Calculated properties

According to LAK on r²SCAN geometries, an O atom (bonded to 2 In and 2 Ga; 3.66 Å from the defect) at an O vacancy (charge +2; the missing O was bonded to 2 In and 1 Zn; nearest metals In at 2.2 Å, In at 2.4 Å, Zn at 2.6 Å, Zn at 3.7 Å and Zn at 3.7 Å) in amorphous InGaZnO4 of low density (5.53 g/cm³) (remark: such values missed their lab check; a learned potential made the glass) has a ¹⁷O QCC (C_Q) of 1.60 MHz.